Computed values

Task: estimate the EAM (force field) result for W3Mo3Pt2 (P-4m2).
Answer: shear modulus (Hill average) 34.62 GPa, Young's modulus (Hill average) 96.74 GPa, elastic constant C11 180.9 GPa, elastic constant C12 145.4 GPa, elastic constant C13 145.8 GPa and elastic constant C33 177.1 GPa

Q: What does Stillinger-Weber (force field) give for Zn2HgCd5S8 (#156)?
A: The shear modulus (Hill average) is 37.58 GPa, the Young's modulus (Hill average) is 95.97 GPa, the elastic constant C11 is 126.8 GPa, the elastic constant C12 is 45.64 GPa, the elastic constant C13 is 43.15 GPa and the elastic constant C33 is 127.6 GPa.

Task: estimate the PET-OMat-S (machine-learned potential) result for InCuPtHf (#216).
Answer: shear modulus (Hill average) 35.31 GPa, Young's modulus (Hill average) 98.04 GPa, elastic constant C11 161.4 GPa, elastic constant C12 138.8 GPa, elastic constant C44 72.05 GPa and Poisson's ratio (Hill average) 0.388

Task: estimate the MACE-MPA-0 (machine-learned potential) result for Sr2Ca2Mg2SbAsP2 (Cm).
Answer: shear modulus (Hill average) 29.09 GPa, Young's modulus (Hill average) 71.60 GPa, highest zone-centre vibration of the computed cell 276.1 cm⁻¹, energy of mixing from Sr2Ca2Mg2AsP3 and Sr2Ca2Mg2Sb3As in the Cm structure 12.21 meV/atom, Poisson's ratio (Hill average) 0.231 and longitudinal speed of sound in a polycrystal 4.877 km/s

Q: What does rVV10 give for Ga2Al2TeSSe4 (#6)?
A: The shear modulus (Hill average) is 17.89 GPa, the Young's modulus (Hill average) is 46.41 GPa, the highest zone-centre vibration of the computed cell is 359.4 cm⁻¹, the energy of mixing from AlGaSSe2 and AlGaTeSe2 in the R3m structure is 13.47 meV/atom and the Poisson's ratio (Hill average) is 0.297.

Task: estimate the PET-OMat-S (machine-learned potential) result for AlInPdBa (#160).
Answer: shear modulus (Hill average) 18.42 GPa, Young's modulus (Hill average) 48.48 GPa, elastic constant C11 82.15 GPa, elastic constant C12 33.68 GPa, elastic constant C13 26.63 GPa and elastic constant C33 62.36 GPa

Task: estimate the MACE-MPA-0 (machine-learned potential) result for Ag3LiPd2Y6 (#107).
Answer: shear modulus (Hill average) 27.06 GPa, Young's modulus (Hill average) 70.56 GPa, highest zone-centre vibration of the computed cell 279.7 cm⁻¹, energy of mixing from Y3PdAg2 and Y3PdLi2 in the P4/mmm structure -7.392 meV/atom, Poisson's ratio (Hill average) 0.304 and longitudinal speed of sound in a polycrystal 3.897 km/s

Q: What does DFT (PBEsol) give for AlSc6N7 (#71)?
A: The shear modulus (Hill average) is 162.8 GPa, the Young's modulus (Hill average) is 390.5 GPa, the Poisson's ratio (Hill average) is 0.199, the longitudinal speed of sound in a polycrystal is 9.989 km/s, the transverse speed of sound in a polycrystal is 6.122 km/s and the elastic Debye temperature is 910.9 K.

Q: What does PET-MAD-S 1.6 (machine-learned potential) give for CuIrMo3Ti3 (#146)?
A: The shear modulus (Hill average) is 82.35 GPa, the Young's modulus (Hill average) is 214.8 GPa, the elastic constant C11 is 289.4 GPa, the elastic constant C12 is 126.9 GPa, the elastic constant C13 is 136.4 GPa and the elastic constant C33 is 269.6 GPa.

Q: What does MACE-MPA-0 (machine-learned potential) give for Ba2ScO3Cl (P4/nmm)?
A: The shear modulus (Hill average) is 34.38 GPa, the Young's modulus (Hill average) is 87.21 GPa, the elastic constant C11 is 115.3 GPa, the elastic constant C12 is 57.62 GPa, the elastic constant C13 is 36.51 GPa and the elastic constant C33 is 85.66 GPa.

Q: What does DFT (PBEsol) give for InLiK2Br2Cl4 (#1)?
A: The shear modulus (Hill average) is 5.11 GPa, the Young's modulus (Hill average) is 13.34 GPa, the Poisson's ratio (Hill average) is 0.305, the longitudinal speed of sound in a polycrystal is 2.656 km/s and the transverse speed of sound in a polycrystal is 1.406 km/s.

Task: estimate the PET-MAD-S 1.6 (machine-learned potential) result for Zn4HgMg3Se8 (#156).
Answer: shear modulus (Hill average) 21.06 GPa, Young's modulus (Hill average) 55.74 GPa, elastic constant C11 81.32 GPa, elastic constant C12 39.55 GPa, elastic constant C13 33.30 GPa and elastic constant C33 98.98 GPa

Q: What does DFT (PBEsol) give for BiPbCsBr6 (#149)?
A: The shear modulus (Hill average) is 2.71 GPa, the Young's modulus (Hill average) is 7.40 GPa, the elastic constant C11 is 17.67 GPa, the elastic constant C12 is 12.71 GPa and the elastic constant C13 is 7.37 GPa.

Q: What does DFT-LDA give for ordered Ta0.5Nb0.5As (#44)?
A: The shear modulus (Hill average) is 102.9 GPa, the Young's modulus (Hill average) is 262.1 GPa, the Poisson's ratio (Hill average) is 0.274, the longitudinal speed of sound in a polycrystal is 5.608 km/s, the transverse speed of sound in a polycrystal is 3.131 km/s and the elastic Debye temperature is 405.6 K.

Task: estimate the DFT (PBEsol) result for Cs2N3I (P4/mbm).
Answer: shear modulus (Hill average) 8.43 GPa, Young's modulus (Hill average) 21.30 GPa, elastic constant C11 27.04 GPa, elastic constant C12 10.45 GPa and elastic constant C13 9.12 GPa

Q: What does DFT (PBEsol) give for Mg2K2PAs (#99)?
A: The shear modulus (Hill average) is 20.40 GPa, the Young's modulus (Hill average) is 50.07 GPa, the elastic constant C11 is 74.01 GPa, the elastic constant C12 is 8.46 GPa and the elastic constant C13 is 17.44 GPa.

Q: What does DFT (PBEsol) give for RbKO2 (C2/c)?
A: The shear modulus (Hill average) is 13.69 GPa, the Young's modulus (Hill average) is 36.07 GPa, the highest zone-centre vibration of the computed cell is 843.5 cm⁻¹, the Poisson's ratio (Hill average) is 0.317, the longitudinal speed of sound in a polycrystal is 3.972 km/s and the transverse speed of sound in a polycrystal is 2.057 km/s.

Q: What does PET-OMat-S (machine-learned potential) give for CuRh2Ta (#123)?
A: The shear modulus (Hill average) is 108.7 GPa, the Young's modulus (Hill average) is 281.1 GPa, the elastic constant C11 is 330.6 GPa, the elastic constant C12 is 146.5 GPa, the elastic constant C13 is 183.3 GPa and the elastic constant C33 is 350.0 GPa.

Task: estimate the PET-OMat-S (machine-learned potential) result for Sr2Au3Pb (R-3m).
Answer: shear modulus (Hill average) 10.61 GPa, Young's modulus (Hill average) 29.74 GPa, elastic constant C11 69.23 GPa, elastic constant C12 39.36 GPa, elastic constant C13 46.62 GPa and elastic constant C33 51.84 GPa

Task: estimate the DFT (PBEsol) result for TaVNi2Al2 (P-4m2).
Answer: shear modulus (Hill average) 81.75 GPa, Young's modulus (Hill average) 210.0 GPa, elastic constant C11 272.9 GPa, elastic constant C12 110.6 GPa, elastic constant C13 104.0 GPa and elastic constant C33 279.0 GPa

Q: What does PET-MAD-S 1.6 (machine-learned potential) give for Sn3V4Zr4Ge (#107)?
A: The shear modulus (Hill average) is 48.17 GPa, the Young's modulus (Hill average) is 127.6 GPa, the highest zone-centre vibration of the computed cell is 276.5 cm⁻¹, the energy of mixing from ZrVSn and ZrVGe in the P4/nmm structure is 15.96 meV/atom, the Poisson's ratio (Hill average) is 0.325 and the longitudinal speed of sound in a polycrystal is 5.070 km/s.

Task: estimate the PET-OMat-S (machine-learned potential) result for Ga3CoLa (#107).
Answer: shear modulus (Hill average) 31.06 GPa, Young's modulus (Hill average) 82.01 GPa, elastic constant C11 127.3 GPa, elastic constant C12 28.18 GPa, elastic constant C13 64.91 GPa and elastic constant C33 120.1 GPa

Task: estimate the BEEF-vdW result for Al2B2P3As (P3m1).
Answer: shear modulus (Hill average) 61.33 GPa, Young's modulus (Hill average) 151.8 GPa, elastic constant C11 174.1 GPa, elastic constant C12 47.15 GPa and elastic constant C13 39.73 GPa

Task: estimate the DFT (PBEsol) result for InK2RbCl4 (#10).
Answer: shear modulus (Hill average) 8.60 GPa, Young's modulus (Hill average) 22.45 GPa, Poisson's ratio (Hill average) 0.304, longitudinal speed of sound in a polycrystal 3.334 km/s and transverse speed of sound in a polycrystal 1.768 km/s

Q: What does DFT (PBEsol) give for Hg4SSe2Te (#160)?
A: The shear modulus (Hill average) is 13.98 GPa, the Young's modulus (Hill average) is 38.34 GPa, the elastic constant C11 is 72.99 GPa, the elastic constant C12 is 39.61 GPa, the elastic constant C13 is 35.42 GPa and the elastic constant C33 is 80.53 GPa.

Q: What does Stillinger-Weber (force field) give for ZnCd6Te7 (#160)?
A: The shear modulus (Hill average) is 19.93 GPa, the Young's modulus (Hill average) is 52.01 GPa, the elastic constant C11 is 75.02 GPa, the elastic constant C12 is 31.80 GPa, the elastic constant C13 is 28.19 GPa and the elastic constant C33 is 73.75 GPa.

Q: What does SevenNet-l3i5 (machine-learned potential) give for BaSrAuZn (R3m)?
A: The shear modulus (Hill average) is 5.17 GPa, the Young's modulus (Hill average) is 13.65 GPa, the elastic constant C11 is 55.54 GPa, the elastic constant C12 is 30.63 GPa, the elastic constant C13 is 1.67 GPa and the elastic constant C33 is 5.26 GPa.

Q: What does PET-OMat-S (machine-learned potential) give for GaCdAgSe3 (#8)?
A: The shear modulus (Hill average) is 15.87 GPa, the Young's modulus (Hill average) is 42.74 GPa, the Poisson's ratio (Hill average) is 0.347, the longitudinal speed of sound in a polycrystal is 3.555 km/s, the transverse speed of sound in a polycrystal is 1.721 km/s and the elastic Debye temperature is 191.4 K.

Q: What does MACE-MPA-0 (machine-learned potential) give for AlCuSr2 (#160)?
A: The shear modulus (Hill average) is 9.58 GPa, the Young's modulus (Hill average) is 24.67 GPa, the elastic constant C11 is 36.80 GPa, the elastic constant C12 is 14.50 GPa, the elastic constant C13 is 10.99 GPa and the elastic constant C33 is 29.41 GPa.

Task: estimate the MACE-MPA-0 (machine-learned potential) result for CuHg2InTe4 (Cm).
Answer: shear modulus (Hill average) 14.32 GPa, Young's modulus (Hill average) 38.02 GPa, Poisson's ratio (Hill average) 0.327, longitudinal speed of sound in a polycrystal 2.898 km/s, transverse speed of sound in a polycrystal 1.469 km/s and elastic Debye temperature 151.2 K

Task: estimate the PET-OMAD-S (machine-learned potential) result for Zn2PdBa (#166).
Answer: shear modulus (Hill average) 17.48 GPa, Young's modulus (Hill average) 46.98 GPa, elastic constant C11 108.5 GPa, elastic constant C12 58.18 GPa, elastic constant C13 21.59 GPa and elastic constant C33 63.18 GPa

Q: What does PET-MAD-S 1.6 (machine-learned potential) give for AlLaSe2 (#4)?
A: The shear modulus (Hill average) is 33.53 GPa, the Young's modulus (Hill average) is 83.74 GPa, the Poisson's ratio (Hill average) is 0.249, the longitudinal speed of sound in a polycrystal is 4.353 km/s, the transverse speed of sound in a polycrystal is 2.517 km/s and the elastic Debye temperature is 283.0 K.